Simulation summary

A Cr interstitial (Cr_i) in MgO [#225] (Δμi = 0 for all elements, relative to the elemental phases) was studied in r2SCAN with HSE06 band edges (remark: a lower state may be missing; not checked against measurements), where its formation energy for EF in the middle of the band gap equals 8.42 eV and its defect charge state q (EF at midgap) equals 2 e.